| compound | symmetry | case | functional | remark | defect formation energy [eV] |
|---|---|---|---|---|---|
| Ti2Ni2Sn | P42/mnm | neutral Sn vacancy, 40-atom cell, from the pure elements | DFT (r2SCAN) | - | 3.39 |
| RhLaSr2 | Cm | neutral La_i defect, 36-atom simulation cell, with respect to the elemental phases | SG4 | doubtful: it includes the strain energy of another functional's geometry | 0.83 |